DFT results

According to harmonic transition-state theory on optB88-vdW//rev-vdW-DF2, the surface reaction HCHO_ads → CH₂_ads + O_ads on Ru(0001) with 5.9 × 10¹⁴ cm⁻² of preadsorbed CH₃ (1.02 nm² cell) (remark: the same calculation in rev-vdW-DF2 missed its lab check on clean surfaces' barriers) has a log10(k_1/s⁻¹), forward step, T = 200 °C of 6.1, a log10(k_1/s⁻¹), forward step, T = 300 °C of 7.4, a log10(k_1/s⁻¹), forward step, T = 400 °C of 8.4 and a log10 of the reverse reaction rate per site in s⁻¹ at unit coverages and 300 °C of -0.9.
According to harmonic transition-state theory on RPBE//rev-vdW-DF2, the surface reaction CH₃OH_ads → CH₂OH_ads + H_ads on Mo(321) with 9.0 × 10¹⁴ cm⁻² of preadsorbed CO (1.11 nm² cell) (remark: the layer has a lower arrangement that the search missed; the search may have missed a lower arrangement of the layer) has a log10(k_1/s⁻¹), forward step, T = 200 °C of -5.8, a log10(k_1/s⁻¹), forward step, T = 300 °C of -2.7 and a log10(k_1/s⁻¹), forward step, T = 400 °C of -0.5.